DFT results

Ti5Mo3 (Pmm2), neutral Mo-on-Ti antisite (site 4 of 4), 32-atom cell, Mo-rich by r2SCAN+SOC (remark: doubtful: it includes the strain energy of another functional's geometry) → formation energy -0.16 eV
HfGe4SiN8 (R3m, No. 160), neutral nitrogen monovacancy (V_N) (next to 4 Ge), 28-atom cell, from the pure elements by PET-MAD-S 1.6 (machine-learned potential) → formation energy 2.79 eV
Mg2Zn5STe6 (R3m, No. 160), neutral zinc on the magnesium site (Zn_Mg) (next to 1 S and 3 Te), 42-atom cell, from the pure elements by r2SCAN → formation energy 0.96 eV
VW7 (P4/mmm, No. 123), neutral hydrogen interstitial (H_i), 32-atom cell, V-rich by optB88-vdW (remark: doubtful: it includes the strain energy of another functional's geometry) → formation energy 0.57 eV
ZrSnSe2S2 (P-4, No. 81), neutral selenium on the tin site (Se_Sn) (next to 4 Se), 24-atom cell, from the pure elements by LDA (remark: doubtful: it includes the strain energy of another functional's geometry) → formation energy 2.09 eV
Mo2SSe2Te (Pmn21, No. 31), neutral tellurium monovacancy (V_Te), 24-atom cell, from the pure elements by HSE06 (remark: doubtful: it includes the strain energy of another functional's geometry) → formation energy 2.21 eV
SrMg4Ge3 (P4/mmm), neutral Ge vacancy (5-fold site), 32-atom cell, from the pure elements by MACE-MPA-0 (machine-learned potential) → formation energy 1.59 eV
Pt2GeSi (Pmc21, No. 26), neutral silicon monovacancy (V_Si) (site 1 of 2), 32-atom cell, from the pure elements by HSE06 (remark: doubtful: it includes the strain energy of another functional's geometry) → formation energy 1.25 eV
PdF5 (C2/c, No. 15), neutral hydrogen interstitial (H_i), 36-atom cell, Pd-rich by rev-vdW-DF2 (remark: doubtful: it includes the strain energy of another functional's geometry) → formation energy -3.00 eV
Ti4TaN4 (I4/m, No. 87), neutral tantalum monovacancy (V_Ta), 36-atom cell, from the pure elements by HSE06 (remark: doubtful: it includes the strain energy of another functional's geometry) → formation energy 1.98 eV
Ca2InGaN2 (P4mm), neutral H interstitial, 24-atom cell, from the pure elements by HSE06 (remark: doubtful: it includes the strain energy of another functional's geometry) → formation energy -0.50 eV
Cs4BeP2 (R-3m, No. 166), neutral cesium monovacancy (V_Cs) (16-fold site), 28-atom cell, from the pure elements by r2SCAN → formation energy 1.72 eV
SnSi5 (P1, No. 1), neutral silicon monovacancy (V_Si) (site 1 of 10), 36-atom cell, Sn-rich by PBEsol → formation energy 1.91 eV
BeHg3S4 (Cm, No. 8), neutral hydrogen interstitial (H_i), 32-atom cell, from the pure elements by PBEsol → formation energy 0.86 eV
Ti6CuAl (P-6m2, No. 187), neutral aluminum on the titanium site (Al_Ti) (site 1 of 2), 24-atom cell, from the pure elements by PET-MAD-S 1.6 (machine-learned potential) → formation energy -0.39 eV
Zr4NbCN4 (R-3m, No. 166), neutral carbon on the nitrogen site (C_N) (next to 6 Zr), 30-atom cell, from the pure elements by r2SCAN+SOC (remark: doubtful: it includes the strain energy of another functional's geometry) → formation energy 1.62 eV
Sn2GeSe3 (P3m1, No. 156), neutral selenium on the tin site (Se_Sn) (site 2 of 2), 24-atom cell, from the pure elements by LDA (remark: doubtful: it includes the strain energy of another functional's geometry) → formation energy 1.86 eV
Mg2Cd5ZnS8 (Cm, No. 8), neutral hydrogen interstitial (H_i), 32-atom cell, from the pure elements by r2SCAN → formation energy 2.35 eV
Zr2SnS6 (P-3m1), neutral Sn-on-S antisite (site 2 of 3), 36-atom cell, from the pure elements by r2SCAN+D3(BJ) → formation energy 2.22 eV
In8PAs6Sb (Fmm2, No. 42), neutral antimony on the arsenic site (Sb_As) (site 2 of 2), 32-atom cell, from the pure elements by r2SCAN+D3(BJ)-ATM → formation energy 0.48 eV
Cs2Cu3HfF12 (R-3m, No. 166), neutral interstitial cesium (Cs_i), 36-atom cell, from the pure elements by r2SCAN (remark: not the ground state) → formation energy -1.89 eV
RuIrO4 (I41md, No. 109), neutral ruthenium monovacancy (V_Ru), 24-atom cell, from the pure elements by vdW-DF2 (remark: doubtful: it includes the strain energy of another functional's geometry) → formation energy 4.24 eV
TaW2MoSe8 (Cm), neutral Se-on-W antisite (site 2 of 2), 24-atom cell, from the pure elements by r2SCAN+D3(BJ) → formation energy 3.86 eV
AcMoGeO6 (P312, No. 149), neutral hydrogen interstitial (H_i), 27-atom cell, from the pure elements by TM (remark: doubtful: it includes the strain energy of another functional's geometry) → formation energy 0.25 eV
Ti8ZnSb2 (P-1, No. 2), neutral titanium monovacancy (V_Ti) (site 3 of 4), 33-atom cell, from the pure elements by r2SCAN+SOC (remark: doubtful: it includes the strain energy of another functional's geometry) → formation energy 1.58 eV
InGa4P2Sb3 (R3m, No. 160), neutral interstitial phosphorus (P_i), 30-atom cell, from the pure elements by PBEsol → formation energy 2.47 eV
Y2Ir3PdGa4 (P-4m2, No. 115), neutral gallium monovacancy (V_Ga) (site 1 of 3), 30-atom cell, from the pure elements by PET-OMat-S (machine-learned potential) → formation energy 1.14 eV
Ca4MgSe5 (R-3m, No. 166), neutral calcium monovacancy (V_Ca) (site 1 of 2), 30-atom cell, from the pure elements by MACE-MPA-0 (machine-learned potential) → formation energy 5.37 eV
In6GaPAs6 (Imm2, No. 44), neutral arsenic monovacancy (V_As) (site 6 of 6), 28-atom cell, from the pure elements by r2SCAN+SOC (remark: doubtful: it includes the strain energy of another functional's geometry) → formation energy 2.53 eV
MgAu6In (P-6m2, No. 187), neutral nitrogen interstitial (N_i), 24-atom cell, from the pure elements by PET-MAD-S 1.6 (machine-learned potential) → formation energy 2.54 eV
Ge4Bi3InTe10 (Pm, No. 6), neutral germanium monovacancy (V_Ge) (site 2 of 4), 36-atom cell, from the pure elements by HSE06 (remark: doubtful: it includes the strain energy of another functional's geometry) → formation energy 0.89 eV
Ra2LuSbO6 (Fm-3m, No. 225), neutral oxygen monovacancy (V_O), 30-atom cell, from the pure elements by PBEsol → formation energy 4.49 eV